We ran r2SCAN+rVV10 on C32H32N2 (P-1) and found that its stiffness matrix element C44 is 7.8 GPa, its stiffness matrix element C55 is 6.9 GPa, its stiffness matrix element C66 is 5.0 GPa, its stiffness matrix element C14 is 1.5 GPa, its stiffness matrix element C15 is 0.1 GPa and its stiffness matrix element C16 is 0.2 GPa.
We ran r2SCAN+rVV10 on C12H16AuNS (P-1) and found that its stiffness matrix element C11 is 13.9 GPa, its stiffness matrix element C12 is 6.9 GPa, its stiffness matrix element C13 is 10.2 GPa, its stiffness matrix element C22 is 19.3 GPa, its stiffness matrix element C23 is 3.2 GPa and its stiffness matrix element C33 is 32.3 GPa.
When PdPt3Cu2 (P-3m1) is calculated with DFT (r2SCAN), the stiffness matrix element C11 is 375 GPa, the stiffness matrix element C12 is 162 GPa, the stiffness matrix element C13 is 148 GPa, the stiffness matrix element C33 is 329 GPa, the stiffness matrix element C44 is 51.4 GPa and the stiffness matrix element C14 is -18.7 GPa.
When C40H24N2Ni2O10 (P-1) is calculated with r2SCAN+rVV10, the stiffness matrix element C11 is 23.3 GPa, the stiffness matrix element C12 is 12.2 GPa, the stiffness matrix element C13 is 20.9 GPa, the stiffness matrix element C22 is 11.8 GPa, the stiffness matrix element C23 is 10.8 GPa and the stiffness matrix element C33 is 52.3 GPa.
We ran DFT (r2SCAN) on BaCaPd2In4 (Amm2) and found that its stiffness matrix element C44 is 22.7 GPa, its stiffness matrix element C55 is 24.5 GPa and its stiffness matrix element C66 is 47.4 GPa.
We ran DFT (r2SCAN) on LiSrGaN2 (C2/m) and found that its stiffness matrix element C46 is 2.5 GPa.
When K2Li2HfSe4 (C2/m) is calculated with DFT (r2SCAN), the stiffness matrix element C11 is 75.4 GPa, the stiffness matrix element C12 is 14.8 GPa, the stiffness matrix element C13 is 17.5 GPa, the stiffness matrix element C22 is 80.8 GPa, the stiffness matrix element C23 is 16.3 GPa and the stiffness matrix element C33 is 59.5 GPa.
When HgBiAs (P3m1) is calculated with r2SCAN+rVV10, the stiffness matrix element C11 is 65.8 GPa, the stiffness matrix element C12 is 12.8 GPa, the stiffness matrix element C13 is 22.5 GPa, the stiffness matrix element C33 is 31.5 GPa, the stiffness matrix element C44 is 14.1 GPa and the stiffness matrix element C14 is -12.4 GPa.
When Mg4Pd3Au2 (C2/m) is calculated with DFT (r2SCAN), the stiffness matrix element C44 is 53.7 GPa, the stiffness matrix element C55 is 31.4 GPa, the stiffness matrix element C66 is 58.6 GPa, the stiffness matrix element C15 is 28.6 GPa, the stiffness matrix element C25 is -11.1 GPa and the stiffness matrix element C35 is -12.2 GPa.
When Sc3Mg (P4/mmm) is calculated with DFT (r2SCAN), the stiffness matrix element C11 is 103 GPa, the stiffness matrix element C12 is 12.0 GPa, the stiffness matrix element C13 is 47.4 GPa, the stiffness matrix element C33 is 56.8 GPa, the stiffness matrix element C44 is 55.6 GPa and the stiffness matrix element C66 is 25.3 GPa.
We ran r2SCAN+rVV10 on C10H6CuN4NiS4 (P42/mmc) and found that its stiffness matrix element C11 is 82.2 GPa, its stiffness matrix element C12 is 26.1 GPa, its stiffness matrix element C13 is 6.9 GPa, its stiffness matrix element C33 is 34.4 GPa, its stiffness matrix element C44 is 2.3 GPa and its stiffness matrix element C66 is 2.1 GPa.
When Zn2TaMoO6 (P21/m) is calculated with r2SCAN+U, the stiffness matrix element C11 is 318 GPa, the stiffness matrix element C12 is 123 GPa, the stiffness matrix element C13 is 149 GPa, the stiffness matrix element C22 is 340 GPa, the stiffness matrix element C23 is 125 GPa and the stiffness matrix element C33 is 328 GPa.